[PBE] rhombohedral Y2O3 (yttrium sesquioxide) [R-3c, No. 167], under biaxial strain of -1.6% in the (11-20) plane: (11-20) out-of-plane strain = 1.306 %
[PBEsol] Zr3CN2 [P-3m1], -0.75% biaxial strain in the (11-20) plane: (11-20) out-of-plane strain = 0.487 %
[PBEsol] AlB2-type TiB2 [P6/mmm], -3% biaxial strain in the (11-20) plane: (11-20) out-of-plane strain = 0.846 %
[PBEsol] trigonal InBSb2 [P3m1, No. 156], under biaxial strain of -1.6% in the (11-20) plane: (11-20) out-of-plane strain = 2.047 %
[r2SCAN] trigonal Cu2CdSnO4 [P-3m1, No. 164], under biaxial strain of -0.8% in the (11-20) plane: (11-20) out-of-plane strain = 0.945 %
[PBE] trigonal HfZr2CN2 [P3m1, No. 156], under biaxial strain of -3% in the (11-20) plane: (11-20) out-of-plane strain = 1.905 %
[PBE] NiAs-type molybdenum mononitride [P6_3/mmc, No. 194], under biaxial strain of -0.75% in the (11-20) plane: (11-20) out-of-plane strain = 0.582 %
[PBE] rhombohedral InGa5N6 [R3, No. 146], under biaxial strain of -0.8% in the (11-20) plane: (11-20) out-of-plane strain = 0.523 %
[PBEsol] 4H-carborundum, under biaxial strain of +1% in the (11-20) plane: (11-20) out-of-plane strain = -0.320 %
[PBE] rhombohedral Zr3PtS8 [R-3m, No. 166], under biaxial strain of -3% in the (11-20) plane: (11-20) out-of-plane strain = 1.790 %
[PBEsol] trigonal ordered Mg0.25Zn0.75O [P3m1, No. 156], under biaxial strain of -1% in the (11-20) plane: (11-20) out-of-plane strain = 1.128 %
[PBE] hexagonal ordered W0.5Mo0.5Ru3 [P-6m2, No. 187], under biaxial strain of -1.5% in the (11-20) plane: (11-20) out-of-plane strain = 1.173 %
[PBE] hexagonal LiCo6P4 [P-6m2, No. 187], under biaxial strain of -1% in the (11-20) plane: (11-20) out-of-plane strain = 0.758 %
[PBE] hexagonal TiCoSi [P-62m, No. 189], under biaxial strain of -1.2% in the (11-20) plane: (11-20) out-of-plane strain = 0.985 %
[PBEsol] hexagonal La8Te [P-62m, No. 189], under biaxial strain of +3% in the (11-20) plane: (11-20) out-of-plane strain = -2.676 %
[PBE] GaAlN2 [P3m1], -0.8% biaxial strain in the (11-20) plane: (11-20) out-of-plane strain = 0.502 %
[PBE] hexagonal Cu2CdSn [P-6m2, No. 187], under biaxial strain of +1.2% in the (11-20) plane: (11-20) out-of-plane strain = -1.957 %
[PBEsol] α-trisilicon tetranitride [P31c, No. 159], under biaxial strain of +0.5% in the (11-20) plane: (11-20) out-of-plane strain = -0.335 %
[PBE] wurtzite gallium mononitride, under biaxial strain of +2.4% in the (11-20) plane: (11-20) out-of-plane strain = -1.229 %
[PBEsol] YNi2Al3 [P6/mmm], -4.5% biaxial strain in the (11-20) plane: (11-20) out-of-plane strain = 3.724 %
[PBE+D3(BJ)] hexagonal WReS2Se2 [P-6m2, No. 187], under biaxial strain of +1.6% in the (11-20) plane: (11-20) out-of-plane strain = -0.297 %
[PBEsol] AgPd2AuIn2 [P3m1], +0.8% biaxial strain in the (11-20) plane: (11-20) out-of-plane strain = -0.869 %
[PBE] rhombohedral CuInAl4S8 [R3m, No. 160], under biaxial strain of -1% in the (11-20) plane: (11-20) out-of-plane strain = 0.739 %
[PBEsol] In2GaAl2As5 [R3m], -1% biaxial strain in the (11-20) plane: (11-20) out-of-plane strain = 0.699 %